## amorphous InGaZnO4 of low density (5.53 g/cm³), O atom (neighbours Ga at 1.85 Å (which has 4 O), Zn at 1.92 Å (4 O), In at 2.14 Å (5 O), Zn at 2.42 Å (3 O); 2.54 Å from the defect) at an O vacancy (charge 0; the missing O was bonded to 1 Ga and 2 Zn; nearest metals Zn at 1.7 Å, Ga at 1.9 Å, Zn at 2.5 Å, Zn at 3.3 Å and Ga at 3.8 Å), 1 eV broadening, energy scale calibrated to ZnO's measured peak
r²SCAN with half a core hole results
remark: such values missed their lab check; a learned potential made the glass; it may ionize in a larger cell
E_onset (O K-edge, σ = 0.25 Mb): 532.15 eV
centroid energy of the O K-edge absorption spectrum between 528 and 548 eV: 538.70 eV
1st peak energy in O K-XANES (of 3 peaks): 536.3 eV
O K-edge absorption peak energy (2nd of 3 peaks): 539.0 eV
hν at O K-edge XAS peak 3 of 3: 544.0 eV

## gaseous Me2SO, name: dimethyl sulfoxide
ωB97M-V//ωB97X-D3(BJ) results
weight of O-centered 2p orbitals in the vertical-ionization hole orbital: 58 %
weight of S-centered 3p orbitals in the vertical-ionization hole orbital: 20 %
weight of C-centered 2p orbitals in the vertical-ionization hole orbital: 7 %
weight of S-centered 3s orbitals in the vertical-ionization hole orbital: 6 %
proportion of the orbital losing an electron on vertical ionization that is not described by the free atoms' occupied shells: 5 %
rms radius of the hole orbital for vertical ionization: 1.5 Å

## amorphous SiO₂ film surface with an areal OH density of 4.1/nm², reaction O-H* + HfCp(NMe2)3 → O-Hf(C5H5)(NMe2)2* + HNMe2 (HfCp(NMe2)3 = (cyclopentadienyl)tris(dimethylamido)hafnium) at a full inhibitor layer of 1,2,4-triazole (bound by triazole + OH* → C2H2N3* + H2O; 3.4 per nm²), less one molecule per cell,, 1.45 nm² periodic slab model
rev-vdW-DF2//r²SCAN+rVV10 results
remark: not checked against measurements; one patch of a glass that a learned potential made; the slab has a lower form
reaction energy from the separated reactants to the adsorbed products: -1.43 eV
E(separated products) − E(separated reactants): -0.65 eV

## wurtzite AlN (P63mc), C on Al's site, neutral, 1 unpaired electron, C relaxed off the site, averaged over directions
PBEsol (partly with r²SCAN force constants) + T-matrix and Boltzmann transport results
remark: the same calculation in r2SCAN missed its lab check; leaves out scattering by the defect's spin or reorientation
number density of defects degrading the 300 K lattice thermal conductivity by 10%: 1e+19 per cm³
number density of defects degrading the 300 K lattice thermal conductivity by 50%: 1.4e+20 per cm³